Simulation summary

La$_{2}$O [P4/mmm, no. 123]
functional: r²SCAN+rVV10
magnetic moment per atom: 0.00 μB/atom

V$_{5}$Ge$_{3}$ [I4/mcm, no. 140]
functional: DFT (r2SCAN)
magnetic moment per atom: 0.00 μB/atom

CaGa2P2 [P63/mmc]
functional: DFT (r2SCAN)
formation energy per atom: -0.81 eV/atom

Sc$_{2}$SnO [Pnma, no. 62]
functional: DFT (r2SCAN)
magnetic moment per atom: 0.09 μB/atom

Na3Ca2BiO6 [Fddd]
functional: DFT (r2SCAN)
formation energy per atom: -2.12 eV/atom

Zr$_{5}$Co$_{4}$Ni (001) [P4/mmm, no. 123]
functional: DFT (r2SCAN)
specific surface energy: 2.10 J m-2

Ho$_{2}$O$_{2}$Se [P-3m1, no. 164]
functional: hybrid DFT (HSE06)
remark: 4f levels left out
theoretical E$_{g}$ (direct): 3.31 eV
theoretical E$_{gap}$ with SO coupling: 2.98 eV

Cu$_{2}$BeGeTe$_{4}$ [I-4, no. 82], neutral Te vacancy (VTe), tellurium chemical potential at its upper limit
functional: r²SCAN+rVV10
E$_{f}$: 2.22 eV

Y$_{2}$Te$_{2}$Se [R-3m, no. 166]
functional: hybrid DFT (HSE06)
theoretical E$_{g}$ (direct): 2.02 eV

Rh$_{3}$Se$_{8}$ (02-21) [R-3, no. 148]
functional: r²SCAN+rVV10
specific surface energy: 0.94 J m-2

RbGaO$_{2}$ [Pbca, no. 61]
functional: hybrid DFT (HSE06)
magnetic moment per atom: 0.00 μB/atom

ordered Mg$_{0.5}$Cd$_{0.5}$S [P-4m2, no. 115]
functional: hybrid DFT (HSE06)
formation energy per atom: -1.17 eV/atom

PtZnGe (111) [F-43m, no. 216]
functional: RPBE
remark: on the Ge side of (111), next to Ge
activation barrier E$_{a}$ for O$_{2}$(ads) dissociation calculated with the RPBE functional: 0.132 eV

Bi$_{11}$GaF$_{36}$ [C2, no. 5]
functional: r²SCAN0
formation energy per atom: -2.61 eV/atom

ordered Hf$_{2.5}$Zr$_{0.5}$Os$_{2}$ (001) [P4/mmm, no. 123]
functional: the study of adsorption in HSE06 (starting from r²SCAN's structures)
remark: on one of two sides that nearly tie
HSE06 ΔE$_{ads}$(H): -1.057 eV

Sn(SCN)F [Pnma, no. 62], Au in an interstitial position (Au$_{i}$)
functional: r²SCAN+rVV10, against HSE06's band edges
position of the defect's donor level below E$_{CBM}$: 1.46 eV
acceptor level position above E$_{v}$: 2.10 eV
depth of the deepest CTL from the closest band edge: 1.46 eV